Within hybrid DFT (HSE06), Sc5Ag4Al (P4/mmm) (+1.5% biaxial strain in the (100) plane) is found to have a density of electronic states g(E) within roughly 0.2 eV on either side of the Fermi level of 0.521 states/eV per atom, a total energy per atom referenced to zero strain of 2.558 meV atom⁻¹ and a mean in-plane stress (negative in compression) of 1.466 GPa.

Within vdW-DF-cx, LaPtGe2 (Cmcm) (+3.6% uniaxial strain along [010]) is found to have a density of electronic states g(E) within roughly 0.2 eV on either side of the Fermi level of 0.372 states/eV per atom.

Within HSE03, Fe7Sn (I4/mmm) is found to have a density of electronic states g(E) within roughly 0.2 eV on either side of the Fermi level of 0.423 states/eV per atom, a spin polarization near the Fermi level of -44.23 % and a highest spin moment of any atom of 2.940 Bohr magnetons.

Within WC, Al3BaMg (I-4m2) is found to have a density of electronic states g(E) within roughly 0.2 eV on either side of the Fermi level of 0.355 states/eV per atom.

Within rMS-RPBEl, Ge2MoTi2 (P4/mbm) is found to have a density of electronic states g(E) within roughly 0.2 eV on either side of the Fermi level of 0.377 states/eV per atom.

Within DFT-PBEsol, Fe5Si (P-62m) (biaxial ε_∥ = -0.5%, (0001) plane) is found to have a density of electronic states g(E) within roughly 0.2 eV on either side of the Fermi level of 1.137 states/eV per atom, a spin polarization near the Fermi level of 17.50 %, a highest spin moment of any atom of 0.948 Bohr magnetons, an E_MAE (easy axis > 0) of -0.011 meV atom⁻¹, a MAE density (easy axis if positive) of -0.174 MJ/m³ and a m_L (most magnetic element) of 0.022 Bohr magnetons.

Within HSE06+D3(BJ), C3Ge2 (Imma) is found to have a density of electronic states g(E) within roughly 0.2 eV on either side of the Fermi level of 0.197 states/eV per atom.

Within MS2, CoVO4 (Cmmm) (+2% biaxial strain in the (100) plane) is found to have a density of electronic states g(E) within roughly 0.2 eV on either side of the Fermi level of 0.261 states/eV per atom.

Within hybrid DFT (HSE06), Ti2MnFeIr2Al2 (P-4m2) (on the lattice of Hf2MnFeIr2Al2) is found to have a density of electronic states g(E) within roughly 0.2 eV on either side of the Fermi level of 0.290 states/eV per atom, a spin polarization near the Fermi level of 92.18 % and a highest spin moment of any atom of 4.236 Bohr magnetons.

Within DFT (r2SCAN), Fe2In3 (P-3m1) (+2% biaxial strain in the (0001) plane, other dimensions held) is found to have a density of electronic states g(E) within roughly 0.2 eV on either side of the Fermi level of 0.345 states/eV per atom, a spin polarization near the Fermi level of -33.76 %, a highest spin moment of any atom of 2.785 Bohr magnetons, a total energy per atom referenced to zero strain of 8.825 meV atom⁻¹ and a mean in-plane stress (negative in compression) of 3.454 GPa.

Cu4MgY (F-43m) was studied in DFT-PBEsol, where its density of electronic states g(E) within roughly 0.2 eV on either side of the Fermi level equals 0.451 states/eV per atom, its Voigt–Reuss–Hill shear modulus equals 49.45 GPa, its polycrystalline Young's modulus (Hill) equals 128.1 GPa, its c11 equals 156.3 GPa, its c12 equals 78.24 GPa and its c44 equals 57.96 GPa.

Within DFT (r2SCAN), Ag3Pt4W (I4/mmm) is found to have a density of electronic states g(E) within roughly 0.2 eV on either side of the Fermi level of 0.469 states/eV per atom.

PbPd3 (Pm-3m) was studied in WC, where its density of electronic states g(E) within roughly 0.2 eV on either side of the Fermi level equals 0.339 states/eV per atom and its ⟨v_F⟩ equals 2.111 10⁵ m/s.

CaIrLaZn (Amm2) was studied in HSEsol+SOC, where its density of electronic states g(E) within roughly 0.2 eV on either side of the Fermi level equals 0.534 states/eV per atom and its ⟨v_F⟩ equals 3.939 10⁵ m/s.

Within optPBE-vdW, CGd3Sn (Pm-3m) is found to have a density of electronic states g(E) within roughly 0.2 eV on either side of the Fermi level of 0.655 states/eV per atom, a spin polarization near the Fermi level of -30.93 % and a highest spin moment of any atom of 6.831 Bohr magnetons.

Within WC, AgCrTi2 (P4/mmm) is found to have a density of electronic states g(E) within roughly 0.2 eV on either side of the Fermi level of 0.935 states/eV per atom and a ⟨v_F⟩ of 2.995 10⁵ m/s.

PdPt4 (C2/m) was studied in OFR2, where its density of electronic states g(E) within roughly 0.2 eV on either side of the Fermi level equals 1.837 states/eV per atom.

Within r2SCAN+rVV10, gupeiite (Fe3Si) is found to have a density of electronic states g(E) within roughly 0.2 eV on either side of the Fermi level of 0.714 states/eV per atom, a ⟨v_F⟩ of 4.100 10⁵ m/s, a spin polarization near the Fermi level of -42.06 % and a highest spin moment of any atom of 2.604 Bohr magnetons. Measurements on it find an ordered moment of 2.15 μB (Cu2MnAl type, for Fe, Fe II site).

epsilon1-Cu3Ge (Pmmn) (uniaxial ε_[010] = +2.4%, ε_⊥ = 0) was studied in DFT (r2SCAN), where its density of electronic states g(E) within roughly 0.2 eV on either side of the Fermi level equals 0.265 states/eV per atom, its total energy per atom referenced to zero strain equals 3.540 meV atom⁻¹ and its uniaxial stress (tension positive) equals 4.237 GPa.

Within r2SCAN-L, A15 Cr3Pt (Pm-3n) (+2.25% biaxial strain in the (111) plane, other dimensions held) is found to have a density of electronic states g(E) within roughly 0.2 eV on either side of the Fermi level of 1.606 states/eV per atom, a total energy per atom referenced to zero strain of 20.60 meV atom⁻¹ and a mean in-plane stress (negative in compression) of 11.15 GPa.

CdPd7 (Fm-3m) (biaxial ε_∥ = -2.4%, (110) plane) was studied in hybrid DFT (HSE06), where its density of electronic states g(E) within roughly 0.2 eV on either side of the Fermi level equals 1.024 states/eV per atom, its total energy per atom referenced to zero strain equals 12.00 meV atom⁻¹ and its mean in-plane stress (negative in compression) equals -5.342 GPa.

MoO2Si (P3m1) (at p = 4 GPa) was studied in hybrid DFT (HSE06), where its density of electronic states g(E) within roughly 0.2 eV on either side of the Fermi level equals 0.229 states/eV per atom and its ⟨v_F⟩ equals 8.252 10⁵ m/s.

Al5NAs2Bi2 (R3m) (on the lattice of Al5NAs2Sb2) was studied in hybrid DFT (HSE06), where its density of electronic states g(E) within roughly 0.2 eV on either side of the Fermi level equals 0.116 states/eV per atom.

C2CaMn2 (Fddd) ((010)-layered antiferromagnetic order) was studied in DFT (LDA), where its density of electronic states g(E) within roughly 0.2 eV on either side of the Fermi level equals 1.119 states/eV per atom and its highest spin moment of any atom equals 0.001 Bohr magnetons.

HfPt2Se5Te (P3m1) (in the VPt2Se5Te lattice) was studied in rVV10, where its density of electronic states g(E) within roughly 0.2 eV on either side of the Fermi level equals 0.184 states/eV per atom.

Within DFT-PBEsol, Mo2NbRh2W (Imm2) is found to have a density of electronic states g(E) within roughly 0.2 eV on either side of the Fermi level of 0.881 states/eV per atom.

Hf4N3 (C2/m) (-1% biaxial strain in the (001) plane) was studied in AM05, where its density of electronic states g(E) within roughly 0.2 eV on either side of the Fermi level equals 0.340 states/eV per atom.

AuGa2Zn (Cmcm) was studied in r2SCAN+SOC, where its density of electronic states g(E) within roughly 0.2 eV on either side of the Fermi level equals 0.258 states/eV per atom.

Co4FeGa3 (R-3m) (biaxial ε_∥ = -3%, (0001) plane) was studied in DFT-PBEsol, where its density of electronic states g(E) within roughly 0.2 eV on either side of the Fermi level equals 0.440 states/eV per atom, its spin polarization near the Fermi level equals 46.97 %, its highest spin moment of any atom equals 2.656 Bohr magnetons, its total energy per atom referenced to zero strain equals 28.41 meV atom⁻¹ and its mean in-plane stress (negative in compression) equals -13.73 GPa.

Within hybrid DFT (HSE06), Ba2IrO4 (I4/mmm) (biaxial ε_∥ = +0.8%, (100) plane) is found to have a density of electronic states g(E) within roughly 0.2 eV on either side of the Fermi level of 0.352 states/eV per atom, a total energy per atom referenced to zero strain of 0.176 meV atom⁻¹ and a mean in-plane stress (negative in compression) of 0.027 GPa.

Ca2InLaSi (I4mm) was studied in M06-SX, where its density of electronic states g(E) within roughly 0.2 eV on either side of the Fermi level equals 0.572 states/eV per atom.

CoCuTi2 (I4/mmm) was studied in r2SCAN+rVV10, where its density of electronic states g(E) within roughly 0.2 eV on either side of the Fermi level equals 0.763 states/eV per atom, its spin polarization near the Fermi level equals -0.23 % and its highest spin moment of any atom equals 0.765 Bohr magnetons.